DFT results

Crystal & Theory & Remark & Result \\
\hline
Pmc21 AlInN2(010) [wurtzite (10-10)]/P42/mnm MnF2(110) & r2SCAN+rVV10 with HSE06 band edges & - & valence-band offset (AlInN2 minus MnF2) 0.58 eV; conduction-band offset (AlInN2 minus MnF2) -1.72 eV \\
R-3m LaCuO2(01-12)/P-3m1 La2O2S(01-11) & r2SCAN+rVV10 with HSE06 band edges & - & valence-band offset (LaCuO2 minus La2O2S) 0.02 eV; conduction-band offset (LaCuO2 minus La2O2S) -0.25 eV \\
I-42d AgInS2(101)/I-42d CuGaSe2(101), fit 2 & r2SCAN+rVV10 with HSE06 band edges & not checked against measurements & valence-band offset (AgInS2 minus CuGaSe2) -0.62 eV; conduction-band offset (AgInS2 minus CuGaSe2) -0.53 eV \\
R-3 Ba2BiSbO6(10-14)/P4/nmm LaOF(100) & r2SCAN+rVV10 with HSE06 band edges & - & valence-band offset (Ba2BiSbO6 minus LaOF) 1.21 eV; conduction-band offset (Ba2BiSbO6 minus LaOF) -2.49 eV \\
P42/nmc ZrO2(101) on R-3m GeSb2Te4(0001) & r2SCAN+rVV10 with HSE06 band edges & - & valence-band offset (ZrO2 minus GeSb2Te4) -3.39 eV \\
P212121 BaSiO3(001) on I41/amd SrCu2O2(100) & r2SCAN+rVV10 with HSE06 band edges & - & valence-band offset (BaSiO3 minus SrCu2O2) -2.73 eV; conduction-band offset (BaSiO3 minus SrCu2O2) 0.64 eV \\
Pm-3m SrTiO3(110) on P2/c GdTaO4(001) & r2SCAN+rVV10 with HSE06 band edges & 4f levels left out & valence-band offset (SrTiO3 minus GdTaO4) 0.74 eV; conduction-band offset (SrTiO3 minus GdTaO4) -1.53 eV \\
I-42d ZnGeP2(101) on I-42d ZnGeAs2(101), fit 2 & r2SCAN+rVV10 with HSE06 band edges & not checked against measurements & valence-band offset (ZnGeP2 minus ZnGeAs2) -0.54 eV; conduction-band offset (ZnGeP2 minus ZnGeAs2) 0.30 eV \\